First-principles data

C54 TiSi<sub>2</sub>, Rh incorporated on the Ti sublattice, 1 in 12 by HSE -> substitution energy 0.4 eV